At the DFT (r2SCAN) level, ScRhAl5 (P4/mmm) shows a total magnetic moment per atom of 0.0 μ_B/atom.
According to r2SCAN+rVV10, NaRaF3 (I4/mcm) has a total magnetic moment per atom of 0.0 μ_B/atom.
At the DFT (r2SCAN) level, Rb2Sr(TeO3)2 (R-3m) shows a total magnetic moment per atom of 0.0 μ_B/atom.
According to DFT (r2SCAN), Na4CuAu (I422) has a total magnetic moment per atom of 0.0 μ_B/atom.
At the r2SCAN+rVV10 level, Cu2MoSe4 (I-42m) shows a total magnetic moment per atom of 0.0 μ_B/atom.
According to DFT (r2SCAN), Cs2(ClO4)I (I-42m) has a total magnetic moment per atom of 0.0 μ_B/atom.
At the hybrid DFT (HSE06) level, ZnTaF6 (R-3m) shows a total magnetic moment per atom of 0.0 μ_B/atom.
According to DFT (r2SCAN), La2ZnSiO6 (R-3) has a total magnetic moment per atom of 0.0 μ_B/atom.
At the DFT (r2SCAN) level, Y2ZnN2S (R-3m) shows a total magnetic moment per atom of 0.0 μ_B/atom.
According to DFT (PBE), LiNiSi (P-3m1) has a total magnetic moment per atom of 0.0 μ_B/atom.
At the DFT (r2SCAN) level, CaPbSn (Cmcm) shows a total magnetic moment per atom of 0.0 μ_B/atom.
According to r2SCAN+rVV10, Nb2BCl2 (P-3m1) has a total magnetic moment per atom of 0.0 μ_B/atom.
According to DFT (PBEsol), Pt2Ge (I4/mmm) has a total magnetic moment per atom of 0.0 μ_B/atom.
According to r2SCAN+rVV10, InAlSb2 (P3m1) has a total magnetic moment per atom of 0.0 μ_B/atom.
At the DFT (r2SCAN) level, Ca3Zn2Ga2 (Immm) shows a total magnetic moment per atom of 0.0 μ_B/atom.
At the DFT (PBEsol) level, SrCuPF (P4/nmm) shows a total magnetic moment per atom of 0.0 μ_B/atom.
At the DFT (r2SCAN) level, AgAuF4 (C2/m) shows a total magnetic moment per atom of 0.0 μ_B/atom.
According to r2SCAN+rVV10, BaSb2S4 (P2_1) has a total magnetic moment per atom of 0.0 μ_B/atom.
At the DFT (r2SCAN) level, RbTlWO4 (C2/m) shows a total magnetic moment per atom of 0.0 μ_B/atom.
At the DFT (r2SCAN) level, Pd2HgH2 (I4/mmm) shows a total magnetic moment per atom of 0.0 μ_B/atom.
At the r2SCAN+rVV10 level, β-AgI (P63mc) shows a total magnetic moment per atom of 0.0 μ_B/atom.
At the r2SCAN+rVV10 level, CsPa2S6 (P4/mmm) shows a total magnetic moment per atom of 0.0 μ_B/atom.
At the DFT (r2SCAN) level, Li2MgSb (Fm-3m) shows a total magnetic moment per atom of 0.0 μ_B/atom.
At the DFT (r2SCAN) level, CaAl (P2_1/m) shows a total magnetic moment per atom of 0.0 μ_B/atom.